an adlayer of atomic Cu on Al/Cu-terminated θ-CuAl2(101), 1.41 nm² cell | optB88-vdW//rev-vdW-DF2 (remark: not checked against measurements; lies above a mixture of thinner and denser layers in rev-vdW-DF2) | mean formation energy per adsorbate (2.1 per nm², against Cu(s)) -0.04 eV
adsorbed CH3CH(CH2)CH3 layer on ZrAl3(110) (D0₂₃ structure, Al-terminated), cell cross-section 1.47 nm^2 | optB88-vdW//rev-vdW-DF2 (remark: not checked against measurements; the surface itself rearranges; may be far too high, as forms that rebuild the surface were set aside) | mean formation energy per adsorbate (6.1 per nm², against CH4(g) and H2(g)) 2.76 eV
CH3C/η2-CuAl(001) (Al/Cu-terminated, b < c < a setting), cell cross-section 1.23 nm^2 | r²SCAN+rVV10//rev-vdW-DF2 (remark: not checked against measurements; the surface itself rearranges) | mean formation energy per adsorbate (4.9 per nm², against CH4(g) and H2(g)) 2.43 eV | mean formation energy per adsorbate (5.7 per nm², against CH4(g) and H2(g)) 2.51 eV | mean formation energy per adsorbate (8.1 per nm², against CH4(g) and H2(g)) 2.71 eV | mean formation energy per adsorbate (8.9 per nm², against CH4(g) and H2(g)) 2.86 eV